Computed values

crystal; case; functional; shortest S-Ir distance [Å]; Bader charge of the S solute [e]; expansion normal to the boundary, relative to the clean one [Å]
S solute at the fcc Ir Σ3 (112)[1-10] STGB; substitutional at Ir site, 2.76 solute atoms/nm²; DFT-r2SCAN; 2.30; -0.16; 0.06